| Formula | System | Method | Remark | Hirshfeld N_α − N_β for the carbonyl ligand | Hirshfeld spin population on the tetrahydrofuran ligand |
|---|---|---|---|---|---|
| gaseous CoCp(CO)(thf) | name: carbonyl(cyclopentadienyl)(tetrahydrofuran)cobalt | ωB97X-D3(BJ) | a ground state's spin is unsure | -0.08 | 0.05 |